MN15 run on orthorhombic AuCs3Br2 (Immm, No. 71) finished: computed band gap = 4.57 eV
DFT (PBEsol) run on TiV2Ir (F-43m) finished: θD^el = 407.2 K
DFT (PBEsol) run on RbSiH3 (P21/m) finished: ΔEf = -0.16 eV/atom
r2SCAN meta-GGA run on IrB (Cmcm), on the lattice of NiB finished: λe-ph = 0.687, electron MFP at 300 K = 5.958 nm
DFT (PBEsol) run on GaAl5N5As (R3) finished: hole conductivity effective mass (directional harmonic mean) = 0.703 mₑ, isotropic shear modulus μ (Hill approximation) = 86.73 GPa, Young's modulus (Voigt–Reuss–Hill average) = 220.1 GPa, C11 = 291.7 GPa, C12 = 114.0 GPa
SCAN+rVV10 run on trigonal Th2NAsO (P3m1, No. 156), (0001) in-plane biaxial strain of +0.5% finished: strain energy = 0.703 meV atom⁻¹, average of the two in-plane principal stresses (tension taken as positive) = 1.239 GPa
HSE06 hybrid DFT run on orthorhombic GaTaO4 (gallium orthotantalate) (Cmmm, No. 65), +1% [010] uniaxial strain finished: computed direct band gap = 3.659 eV, strain energy = 0.655 meV atom⁻¹, uniaxial normal stress (compression negative) = 2.128 GPa
HSE06 hybrid DFT run on rhombohedral MoZnF6 (R-3, No. 148) finished: magnetic moment = 0.25 μB/atom